Within DD-PBE0, chlorine incorporated in place of oxygen in an amorphous oxide of In, Ga and Zn in the atomic ratio 1:3:6 (at an O site originally bonded to Ga at 1.82 Å, Zn at 1.87 Å, Zn at 1.94 Å) (remark: a learned potential made the glass; not checked against measurements; one site in one model) is found to have a Fermi level, counted upwards from the conduction band minimum, at which the ion takes two electrons and parts into a neutral O vacancy and a distant ion (charge +1) of -0.75 eV.

Interstitial Mo in 2H-WSe2 (space group P63/mmc) was studied in r2SCAN+rVV10 with HSE06 band edges (remark: a lower state may be missing; less sure for a partly filled d or f shell; a charge may not be stable), where its ε(3+/2+) − E_v equals 0.12 eV and its E_c − ε(3+/2+) equals 1.38 eV.

Within r2SCAN+rVV10, the reaction Si-O + CH3OH → Si-OCH3 + H-O of one molecule with one Si-O bond in glassy Si2N2O (at one 1.64 Å bond picked as typical, with the attacked Si bonded to 1 O and 3 N, and the leaving O to 2 Si at an angle of 114° to the bond) (remark: this method missed its lab check on reaction energies; a learned potential made the glass; other bonds change too; the attacked bond doesn't fully break) is found to have a reaction energy ΔE referenced to the isolated molecule and the bare glass, negative if favorable of 2.55 eV.

Within HSE06 hybrid DFT, Ir on Ga's site in zinc-blende GaAs (space group F-43m) (net spin 2 μB at charge 0 and 3 μB at charge -1) (remark: the spin is unsure; such values missed their lab check) is found to have a free-to-bound emission linewidth at 0 K (electron capture in charge state 0) of 0.11 eV and a FWHM at 0 K of the luminescence from hole capture by a centre of charge -1 of 0.11 eV.

Within RPBE//rev-vdW-DF2, the reaction SiN(C(CH3)(NCH(CH3)2))(CH(CH3)2)* → iPr-amd* + Si* on Co/Si-terminated CoSi2(110) (iPr-amd: N,N'-diisopropylacetamidinate) is found to have a forward barrier E_a,fwd, referenced to the adsorbed reactant of 1.03 eV.

Within DFT (PBEsol), Pd substituting for Cu at the (211) twin boundary in θ-CuAl2 (one solute atom per 0.74 nm²) (remark: not checked against measurements) is found to have an E_seg,min (from a substitutional site in bulk CuAl2, negative if bound) of -0.13 eV.

SiMe4 adsorbed on bare MgO(100) (coverage 0.71 per nm², intact) was studied in RPBE-D3//r2SCAN+rVV10 (remark: not checked against measurements), where its E_ads (negative for stable adsorption) equals -0.59 eV.

one Pt atom replacing one Al atom 2.9 Å under the Al-terminated (100) face of NiAl was studied in rev-vdW-DF2 (remark: this method missed its lab check on pure metals), where its impurity segregation energy, E(this site) − E(same site type 5.7 Å deep) equals -0.60 eV.

Within HSE06-D3(BJ)//r2SCAN+rVV10, the etch step (*NH)Si(CH3)3 + HCl(g) → *NH2 + SiCl(CH3)3(g) (HCl breaking the last Si-N back bond) on hydroxylated (101) face of α-cristobalite (SiO2) bearing 4.9 Q³ silanols per nm² (1.63 nm² cell) is found to have a computed initial thin-slab band gap including surface states of 6.24 eV, a HOMO level of the slab before the etch step (E_vac = 0) of -7.46 eV, an E_LUMO − E_vac of the slab before reaction of -1.22 eV, a computed band gap E_g of the thin slab after reaction (surface states included, any gas-phase product removed) of 6.97 eV, a slab HOMO energy vs. vacuum after reaction, with any gas-phase product removed of -8.26 eV and a lowest unoccupied orbital energy ε_LUMO of the slab relative to E_vac (post-step, any volatile product removed) of -1.29 eV.

An O atom (bonded to Ru; one of 2 alike) of intact adsorbed RuO4 on chlorinated rutile TiO2(110), with 2.6 terminal Cl and 2.6 bridging Cl per nm² (coverage 0.87 per nm²) was studied in r2SCAN ΔSCF on r2SCAN+rVV10 geometries (remark: its lab check passed, but had no case like this; less sure, as electrons probably drifted into a level that the hole pulls down), where its E_B(O 1s) (adsorbate-free surface E_vac = 0, calibrated to one experimental line) equals 538.06 eV, its XPS chemical shift of O 1s from the substrate component equals 1.48 eV and its relaxation contribution to the O 1s chemical shift with respect to the substrate peak equals -0.73 eV.

Within r2SCAN + T-matrix and Boltzmann transport, a Co-on-Zn substitution (Co(Zn)) in rhombohedral ZnInGaO4 (space group R3m) (ordered model, charge +1, 4 unpaired electrons, no free-carrier scattering, 1e20 defects/cm³, averaged over directions) (remark: this method missed its lab check on dopants that give free carriers; the defect's scattering is probably a little low; leaves out scattering by the defect's spin or reorientation; the change in the bonds probably reaches beyond the atoms calculated; the real, disordered material conducts heat much less well; probably a little high, from the phonon mesh) is found to have a lattice thermal conductivity reduction at 300 K of 6.8 % and an extra thermal resistivity at T = 300 K of 3.0 m K/kW.

A surface Hf atom (bonded to 6 O, and to I of the adsorbate; 1.9 Å below the adsorbate-free surface's top heavy atom) beside intact adsorbed HI on hydroxyl-covered monoclinic HfO2(-111) with OH densities of 2.3 nm⁻² (terminal) and 2.3 nm⁻² (bridging) (coverage 0.76 per nm²) was studied in HSE06 ΔSCF on r2SCAN+rVV10 geometries (remark: its lab check passed, but had no case like this; at best metastable, as a reacted form is lower; less sure for a transition metal in a compound), where its XPS chemical shift of Hf 4f7/2 from the substrate component equals 0.17 eV.

Within rev-vdW-DF2, atomic H adsorbed on Al/Sc-terminated Al3Sc(111) precovered with 10.3 H per nm² (2.03 nm² cell) is found to have a nearest surface Al distance from adsorbate H of 1.72 Å and a nearest surface Sc distance from adsorbate H of 2.08 Å.

Within DFT (PBEsol), a 4-atom Re cluster on bare β-Mo2N(001) (lowest heaped or upright form) is found to have a min. d(Re–Re), intracluster of 2.31 Å, a nearest-neighbor distance to a surface N atom of 2.02 Å, a cluster net charge from Bader analysis of -0.50 e, a net Hirshfeld spin moment of the cluster of 0.0 μ_B and an adhesion energy relative to the free cluster frozen in its supported geometry (positive = bound) of 14.36 eV.

A vacancy of O next to a vacancy of Zr in HfZrO4 (space group Pc) (on the O site with 2 Hf + 1 Zr neighbours at a mean 2.11 Å, net spin 0 μB at charge +2 and 1 μB at charge +1, in a metastable form at charge +2) was studied in HISS (remark: a lower electronic state was found; such values missed their lab check), where its Franck–Condon shift d_FC in charge state +2, from the geometry of charge state +1 equals 1.58 eV and its Franck–Condon shift d_FC in charge state +1, from the geometry of charge state +2 equals 2.15 eV.

an Al atom dissolved interstitially in amorphous As2Se3 (charge +3, mean over cells' lowest sites) was studied in r2SCAN meta-GGA (remark: this method missed its lab check; a learned potential made the glass; the guest binds to a flaw of the glass in some cells), where its d_NN of Al equals 2.37 Å.

An ordered monolayer of the thiol C6H5F9S (R-SH → RS* + ½ H2, R = 1H,1H,2H,2H-perfluorohexyl) on bare (111)-oriented rhodium surface (2.68 molecules per nm², 1 per cell) was studied in rev-vdW-DF2 (remark: not checked against measurements), where its ΔE_rxn per molecule (vs uncoated surface + gas, negative if favourable) equals -2.42 eV, its SAM formation energy per area vs the unfunctionalized surface and gas-phase precursor (favorable when negative) equals -6.5 eV/nm² and its φ (uncoated substrate) equals 5.46 eV.

Within G0W0@ωB97X-D3(BJ)//ωB97X-D3(BJ), gaseous (CF3)2C=CH2 (name: hexafluoroisobutene) is found to have a binding energy of occupied level 7, counted from the highest, with levels of like energy grouped of 16.5 eV, a binding energy of occupied level 8, counted from the highest, with levels of like energy grouped of 17.3 eV, a binding energy of occupied level 9, counted from the highest, with levels of like energy grouped of 17.3 eV and a binding energy of occupied level 10, counted from the highest, with levels of like energy grouped of 18.0 eV.

Mn migration by the vacancy mechanism in Ni2Si (space group Pnma) (on Ni's site, paired with a vacancy of Ni, axes b < a < c) was studied in r2SCAN meta-GGA, where its QTAIM (Bader) net atomic charge of Mn at the saddle point equals 0.56 e, its transition-state manganese magnetic moment equals 3.41 μ_B, its saddle-point relaxation volume equals 3.4 Å³, its minimum Mn-Si distance at the transition state equals 2.28 Å and its minimum Mn-Ni distance at the transition state equals 2.43 Å.

the reaction 8 Ti(CH3)Cl3(g) + SiCl4(g) + 4 H2(g) → TiSi(s) + 7 TiCl4(g) + 8 CH4(g) was studied in ωB97M(2) with measured sublimation enthalpies and rev-vdW-DF2's formation energy of the solid (remark: the same calculation in ωB97M-V missed its lab check), where its enthalpy change of the reaction at 298 K equals -8.19 eV.

Within r2SCAN+rVV10//rev-vdW-DF2, the reaction Ru(acac)2(CO)2* → Ru(acac)(CO)2* + acac* on Ru(0001) precovered with 15.7 Zn per nm² (1.59 nm² cell, acac: acetylacetonate) (remark: the same calculation in rev-vdW-DF2 missed its lab check on clean surfaces' barriers; DFT didn't follow the whole path; it binds differently on the clean surface; the clean surface's value is doubtful) is found to have an E_TS(covered) − E_TS(clean), both relative to the gas phase of 3.19 eV.

gaseous PdMe2(PMe3) (name: dimethyl(trimethylphosphine)palladium) was studied in ωB97M-V//ωB97X-D3(BJ), where its C 2p weight in the excess-electron MO of the relaxed anion equals 34 %, its Pd 4d weight in the excess-electron MO of the relaxed anion equals 26 %, its Pd 5s weight in the excess-electron MO of the relaxed anion equals 12 %, its P 3p weight in the excess-electron MO of the relaxed anion equals 7 %, its C 2s weight in the excess-electron MO of the relaxed anion equals 7 % and its proportion of the added electron's orbital lying outside the occupied shells of the free atoms at the optimized anion geometry equals 11 %.

An O atom (bonded to 3 Ga at 1.88 to 1.97 Å; 4.8 Å from the defect's centre; 1.4 Å into the β-Ga2O3 from the interface) at an O vacancy (charge 0; 6.0 Å into the β-Ga2O3 from the interface) in a stack of β-Ga2O3(-201) capped with amorphous Al2O3 was studied in PBEsol ΔSCF on HSE06 geometries (remark: atoms' shifts narrowly missed their lab check; one small model of the interface; the glass has partly ordered), where its core-level O 1s binding-energy shift relative to the mean line inside the β-Ga2O3 without the defect equals -0.43 eV, its initial-state part of the O 1s shift (relative to the mean line inside the β-Ga2O3 without the defect) equals -0.46 eV and its final-state (screening) part of the O 1s shift (relative to the mean line inside the β-Ga2O3 without the defect) equals 0.03 eV.

Within r2SCAN+rVV10, a parallel bilayer of Bi2SeTe2 with its upper layer shifted 5/12 of the cell's long diagonal from AbCaB BcAbC stacking (sites lettered from the bottom, anions in capitals, AbCaB CaBcA is at 1/3) (remark: not checked against measurements) is found to have an energy relative to AbCaB CaBcA stacking of 17.85 meV per unit cell and an interlayer spacing d (between the facing atomic planes) of 3.225 Å.

Within HSE06 ΔSCF on r2SCAN+rVV10 geometries, a C atom (in a molecule with no bond to the surface; bonded to 3 C and Pt) of intact adsorbed Pt(MeCp)Me3 on Al2O3 (amorphous, 7.2 surface OH per nm²) (coverage 0.90 per nm²) (remark: its lab check passed, but had no case like this; one small patch, and a learned potential made the glass; the surface is metastable, as it has a lower form) is found to have an E_B(C 1s) (adsorbate-free surface E_vac = 0, calibrated to one experimental line) of 289.89 eV.

Within harmonic transition-state theory on rev-vdW-DF2, the reaction TiCpCl2* → TiCpCl* + Cl* on Si/Ti-terminated C54-TiSi2(131) (axes a < b < c) (remark: this method missed its lab check on barriers) is found to have a 200 °C forward rate constant, log10(k/s⁻¹) of 6.6, a 300 °C forward rate constant, log10(k/s⁻¹) of 7.7, a 400 °C forward rate constant, log10(k/s⁻¹) of 8.5 and a log10 of the reverse rate coefficient in s⁻¹ per surface site at 300 °C, for unit coverages of the reacting species of 4.9.

PtAl2 (space group Fm-3m) (fluorite-type structure, in biaxial tension in (100), equal strains in the plane, free along its normal) was studied in r2SCAN meta-GGA (remark: past the first instability in r2SCAN), where its effective elastic constant of the slowest sound wave at a biaxial strain of 12% equals -1.4 GPa, its effective elastic constant of the slowest sound wave at a biaxial strain of 14% equals -7.4 GPa, its effective elastic constant of the slowest sound wave at a biaxial strain of 16% equals -18.0 GPa, its effective elastic constant of the slowest sound wave at a biaxial strain of 18% equals -72.3 GPa and its effective elastic constant of the slowest sound wave at a biaxial strain of 20% equals 2.0 GPa.

The C-vacancy pair (C(B)–V(N)) in h-BN (space group P63/mmc) (at the measured lattice, charge -1, spin 1/2, about C1 symmetry, nucleus: C with 2 B at 1.55 to 1.71 Å and 1 N at 1.60 Å, part of the defect and with the most spin) was studied in r2SCAN on HSE06 geometries (remark: this charge is never the stable one), where its Voronoi spin population of the atom equals 0.624 electrons.

An Au interstitial (Au(i)) in wurtzite GaN (space group P63mc) (charge 0, spin 1/2, about C1 symmetry, nucleus: N with 4 Ga at 1.91 to 1.97 Å, 1.91 Å from the atom with the most spin) was studied in HSE06 hybrid DFT, where its integrated p spin density inside the atomic PAW sphere equals 0.056 electrons.

An O atom (neighbours Ga at 1.86 Å (which has 4 O), Ga at 1.87 Å (4 O), Zn at 1.99 Å (4 O)) in amorphous oxide of Ga and Zn in the atomic ratio 1:1 (defect-free, quenched sample 8, rearranged to a lower form, 1 eV broadening, energy scale calibrated to ZnO's measured peak) was studied in LAK with a full core hole on r2SCAN geometries (remark: not checked against measurements; a learned potential made the glass), where its O K-edge XANES peak height (absolute cross section, peak 1 of 3) equals 0.96 Mb, its peak absorption cross section at the oxygen K edge (2nd peak out of 3) equals 0.96 Mb and its O K-edge XAS peak height (absolute cross section, 3rd of 3 peaks) equals 0.46 Mb.

Within r2SCAN+rVV10, the band of the bend of CH bonded to two C and two Mo (mixed with the C-C stretch of CH bonded to two C and two Mo; the 3rd highest in wavenumber of 7 such; 2 modes per cell) at the reacting site after the step RuCp2 → Ru(C5H5)* + C5H5* on bare Mo(110) (1.1 nm² cell) (remark: such values missed their lab check in r2SCAN+rVV10; the product may have lower forms) is found to have an ω_harm (intensity-weighted mean) of 1236 cm-1 and a vibrational wavenumber in the harmonic approximation with hydrogen exchanged for deuterium of 1069 cm-1.

H2 adsorbed on Al/Co-terminated CoAl(110) precovered with 7.7 CH3 per nm² (0.91 nm² cell) was studied in rev-vdW-DF2 (remark: it may split as it lands), where its H–H bond length in the adsorbate equals 0.75 Å.